{"compound": "BaGa2O4 (barium gallate)", "space_group": "Cmc2_1, No. 36", "system": "T = 600 K", "method": "r²SCAN", "lattice thermal conductivity within one 100 nm grain (a) [W/(m K)]": 1.2, "lattice thermal conductivity within one 100 nm grain (b) [W/(m K)]": 1.2, "lattice thermal conductivity within one 100 nm grain (c) [W/(m K)]": 1.3}
{"compound": "AgCd2AlS4", "space_group": "I-42m, No. 121", "system": "T = 300 K", "method": "r²SCAN", "lattice thermal conductivity within one 100 nm grain (a) [W/(m K)]": 1.3, "lattice thermal conductivity within one 100 nm grain (b) [W/(m K)]": 1.3, "lattice thermal conductivity within one 100 nm grain (c) [W/(m K)]": 1.1}
{"compound": "Sr3Al2As4", "space_group": "C2/c", "system": "at 300 K", "method": "r²SCAN+rVV10", "lattice thermal conductivity within one 100 nm grain (a) [W/(m K)]": 1.4, "lattice thermal conductivity within one 100 nm grain (b) [W/(m K)]": 1.6, "lattice thermal conductivity within one 100 nm grain (c) [W/(m K)]": 1.3}
{"compound": "Sr2YFeO5", "space_group": "Cmc2_1, No. 36", "system": "T = 300 K", "method": "r²SCAN+U", "lattice thermal conductivity within one 100 nm grain (a) [W/(m K)]": 4.5, "lattice thermal conductivity within one 100 nm grain (b) [W/(m K)]": 2.2, "lattice thermal conductivity within one 100 nm grain (c) [W/(m K)]": 1.9}
{"compound": "Bi2Se2S", "space_group": "R3m, No. 160", "system": "T = 300 K", "method": "r²SCAN+rVV10", "lattice thermal conductivity within one 100 nm grain (a) [W/(m K)]": 1.9, "lattice thermal conductivity within one 100 nm grain (b) [W/(m K)]": 1.9, "lattice thermal conductivity within one 100 nm grain (c) [W/(m K)]": 0.34}
{"compound": "Cu2CdSiSe2S2", "space_group": "C2, No. 5", "system": "T = 300 K", "method": "r²SCAN", "lattice thermal conductivity within one 100 nm grain (a) [W/(m K)]": 1.4, "lattice thermal conductivity within one 100 nm grain (b) [W/(m K)]": 1.6, "lattice thermal conductivity within one 100 nm grain (c) [W/(m K)]": 1.7}
{"compound": "ZnMn2O4 (zinc manganite)", "space_group": "I4_1/amd, No. 141", "system": "T = 600 K", "method": "r²SCAN+U", "lattice thermal conductivity within one 100 nm grain (a) [W/(m K)]": 7.0, "lattice thermal conductivity within one 100 nm grain (b) [W/(m K)]": 7.0, "lattice thermal conductivity within one 100 nm grain (c) [W/(m K)]": 3.6}
{"compound": "ZnBeTe2", "space_group": "Pmn2_1, No. 31", "system": "T = 600 K", "method": "r²SCAN+rVV10", "lattice thermal conductivity within one 100 nm grain (a) [W/(m K)]": 4.7, "lattice thermal conductivity within one 100 nm grain (b) [W/(m K)]": 3.6, "lattice thermal conductivity within one 100 nm grain (c) [W/(m K)]": 3.5}